DFT results

1. zircon-type CaCrO₄ (110)/wurtz-stannite Cu₂HgSiS₄ (110) stack: r2SCAN+rVV10 interfacial work of separation 0.440 J/m^2, smallest cross-interface atomic separation 2.05 angstrom, interface dipole 0.251 eV
2. tetragonal CuAl₂ (211)/tetragonal Bi₂O₂Se (112) stack: r2SCAN+rVV10 smallest cross-interface atomic separation 1.77 angstrom, interface dipole 0.493 eV
3. fcc Au (100)/tetragonal Ba₂ZrO₄ (001) stack: r2SCAN+rVV10 smallest cross-interface atomic separation 2.55 angstrom, interface dipole 2.70 eV
4. cubic Cd₄OS₃ (space group P4̄3m), (221) surface: DFT (r2SCAN) surface energy 0.6 J/m^2
5. TiSi₂ (010) [Fddd]/hexagonal AuSn (101̄0) stack, fit 4: r2SCAN+rVV10 interfacial work of separation 1.78 J/m^2, smallest cross-interface atomic separation 2.46 angstrom, work function difference (TiSi₂ minus AuSn) 0.181 eV
6. InP/InAsP (P content 25%) interface, coherently strained to (001)-oriented InP: HSE06 + SOC CBO (InAs₀.₇₅P₀.₂₅ − InP) -0.353 eV, VBO (InP − InAs₀.₇₅P₀.₂₅) -0.461 eV, calculated bandgap of InP 1.38 eV, calculated bandgap of InAs₀.₇₅P₀.₂₅ 0.570 eV
7. WC-type ZrTe (101̄0)/δ-NbN (100) stack: r2SCAN+rVV10 interfacial work of separation 0.876 J/m^2, smallest cross-interface atomic separation 3.00 angstrom, work function difference (ZrTe minus NbN) 1.40 eV
8. LaScO₃/BaSnO₃ interface, coherently strained to (001)-oriented BaSnO₃: a dielectric-dependent hybrid + SOC (remark: this method failed a lab check: barrier for electrons) CBO (BaSnO₃ − LaScO₃) -3.51 eV
9. NiSi/InAlAs₂ (110) interface: r2SCAN with HSE06 band edges (remark: this method failed a lab check: a barrier's change between two contacts on one III–V crystal; this method failed a lab check: a barrier's change between two nitrides or other such compounds on Si or Ge) φBn 0.409 eV, φBp 0.951 eV
10. SrZn2O3 (space group Immm): DFT (r2SCAN) high-frequency dielectric constant ε∞ (r2SCAN) 4.14
11. P4mm PbTiO3(210) on P4/nmm CaHBr(001): r2SCAN+rVV10 interfacial work of separation 0.580 J/m^2, smallest cross-interface atomic separation 2.33 angstrom, interface dipole -0.236 eV
12. hexagonal ZnS (101̄0) [4H polytype]/orthorhombic CuSbS₂ (001) stack: r2SCAN+rVV10 interfacial work of separation 0.616 J/m^2, smallest cross-interface atomic separation 2.26 angstrom, interface dipole 0.453 eV
13. orthorhombic CdBaO₂ (space group Pnma): hybrid DFT (HSE06) valence band complexity factor Nv*K* from HSE06 3.4, minimum effective mass of holes over all directions at the HSE06 level 0.67 m_e, HSE06 hole effective mass along the heaviest direction 6.29 m_e, minimum same-k energy spacing between the topmost valence band and the next near the valence band maximum in HSE06 0.00 eV, assured hole Fermi surface complexity factor (HSE06) 2.8, assured hole density-of-states effective mass (HSE06) 2.80 m_e
14. Bi (011̄2) contact to ML antimonene: r2SCAN+rVV10 unrelaxed work of adhesion 0.345 J/m^2, interface distance d 3.48 angstrom, contact work function 4.14 eV, sheet-induced vacuum level shift 0.0382 eV
15. orthorhombic Sr₂Ta₂O₇ (010)/tetragonal SnO₂ (110) stack, fit 2: r2SCAN+rVV10 interfacial work of separation 0.521 J/m^2, smallest cross-interface atomic separation 2.62 angstrom, interface dipole 0.0735 eV
16. trigonal Pr₂O₂S (011̄1)/cubic NaCl (100) stack: r2SCAN+rVV10 interfacial work of separation 0.688 J/m^2, smallest cross-interface atomic separation 2.31 angstrom, interface dipole 0.275 eV
17. bcc Mo (110)/tetragonal NbO₂ (100) interface: r2SCAN+rVV10 with HSE06 band edges (remark: this method failed a lab check: a barrier's change between two metals on one substrate) φBn 0.336 eV, φBp 1.18 eV
18. spinel Mg₂GeO₄ (111)/hexagonal WSe₂ (0001) stack: r2SCAN+rVV10 interfacial work of separation 0.478 J/m^2, smallest cross-interface atomic separation 2.97 angstrom, interface dipole 0.506 eV
19. AlGaN (Al content 56.25%)/In₀.₂₅Al₀.₁₈₇₅Ga₀.₅₆₂₅N interface, coherently strained to (101̄0)-oriented GaN: HSE06 + SOC (remark: this method failed a lab check: barrier for holes) VBO (Al₀.₅₆₂₅Ga₀.₄₃₇₅N − In₀.₂₅Al₀.₁₈₇₅Ga₀.₅₆₂₅N) -0.325 eV
20. dolomite-type BaTi(BO3)2 (space group R-3): r2SCAN+rVV10 r2SCAN+rVV10 work of adhesion Wad with Ag(111) 0.55 J/m^2, Ag(111) interface energy σ_int from r2SCAN+rVV10 1.42 J/m^2, wetting ratio with the silver (111) surface calculated using r2SCAN with the rVV10 van der Waals correction 0.23
21. Cmcm KCuO2(010) on Pm-3m BaSnO3(100), fit 2: r2SCAN+rVV10 with HSE06 band edges VBO (KCuO₂ − BaSnO₃) -0.346 eV, CBO (KCuO₂ − BaSnO₃) 0.0124 eV
22. monoclinic ZrSe₃ (001)/cubic Ge (100) junction: r2SCAN+rVV10 with HSE06 band edges VBO (ZrSe₃ − Ge) -0.631 eV, CBO (ZrSe₃ − Ge) -0.356 eV
23. P-4m2 AlInP2(001) [zincblende (100)] on Pm-3m SrTiO3(100), fit 3: r2SCAN+rVV10 with HSE06 band edges VBO (AlInP₂ − SrTiO₃) 1.90 eV, CBO (AlInP₂ − SrTiO₃) 0.753 eV
24. tetragonal Cu₂HgSiTe₄ (001)/cubic InP (110) stack: r2SCAN+rVV10 interfacial work of separation 0.559 J/m^2, smallest cross-interface atomic separation 2.20 angstrom, interface dipole -0.0506 eV